DFT results

## hexagonal Ir2Si in #189
SG4 results
average DOS within approximately ±0.2 eV of the Fermi level: 0.873 states/eV per atom

## Tl2Au2Se3S in Amm2, -1.2% uniaxial strain along [010]
r²SCAN results
unit-cell parameter a: 3.627 Å
unit-cell parameter b: 10.77 Å
c: 11.05 Å
D_calc: 8.245 g/cm^3
average distance from each atom to its closest neighbor: 2.679 Å
shortest bond length from S to its first coordination sphere: 2.395 Å